Computed values

DFT (PBEsol) predicts that ZnCa2NAs in P4/mmm has an enthalpy of formation of -0.86 eV atom⁻¹. BLYP predicts that CaCrMoO6 in Cm (remark: doubtful: it includes the strain energy of another functional's geometry) has an enthalpy of formation of -2.38 eV atom⁻¹. r2SCAN meta-GGA gives an ultrathin sheet of ScGeSe3 in Cmc21 (1 layer) (remark: doubtful: it includes the strain energy of another functional's geometry) an enthalpy of formation of -1.01 eV atom⁻¹. r2SCAN meta-GGA gives Rb3KThSe4 in P1 an enthalpy of formation of -1.60 eV atom⁻¹. N12 gives Sr4SiGeO8 in Cmmm an enthalpy of formation of -2.61 eV atom⁻¹. PET-OMat-S (machine-learned potential) gives ordered Mg0.75Zn0.25LaSn in C2/m an enthalpy of formation of -0.60 eV atom⁻¹. r2SCAN+D3(BJ) gives Ta2AgF12 in P-1 an enthalpy of formation of -3.02 eV atom⁻¹. PBEsol+D3(BJ) gives ordered Cd0.25Zn0.75S0.5Se0.5 in Amm2 (remark: doubtful: it includes the strain energy of another functional's geometry) an enthalpy of formation of -0.60 eV atom⁻¹. r2SCAN meta-GGA gives RbGeSbBr6 in P312 (remark: doubtful: it includes the strain energy of another functional's geometry) an enthalpy of formation of -1.06 eV atom⁻¹. r2SCAN meta-GGA predicts that ZnScLa2 in P4mm has an enthalpy of formation of -0.15 eV atom⁻¹. MS-PBEl gives an ultrathin sheet of NbBSe in R-3m (1 layer) (remark: doubtful: it includes the strain energy of another functional's geometry) an enthalpy of formation of -0.83 eV atom⁻¹. PET-MAD-S 1.6+D3(BJ) (machine-learned potential) gives Ag3Cs3As2 in R-3m an enthalpy of formation of -0.42 eV atom⁻¹. r2SCAN meta-GGA gives AlIrO4 in Cmmm an enthalpy of formation of -1.82 eV atom⁻¹. MS-PBEl gives TlLi2AsS4 in I-42m an enthalpy of formation of -0.66 eV atom⁻¹. DFT (PBEsol) gives In2Ag2S3O in Pm an enthalpy of formation of -0.53 eV atom⁻¹. PET-OMat-S (machine-learned potential) gives AlZn2PdY4 in R-3m an enthalpy of formation of -0.52 eV atom⁻¹.